Calculated properties

crystal & space group & method & remark & mixing enthalpy with respect to I41/amd In2BiSe and I41/amd In2BiS [meV per atom] \\
\hline
In4Bi2SeS & F222, No. 22 & AM05 & doubtful: it includes the strain energy of another functional's geometry & 2.006 \\
In8Bi4SeS3 & C222 & PET-OMat-S (machine-learned potential) & doubtful: the cell and its end members may not have kept one structure & 1.458 \\
In8Bi4Se3S & C222, No. 21 & PET-OMat-S (machine-learned potential) & doubtful: the cell and its end members may not have kept one structure & 1.439 \\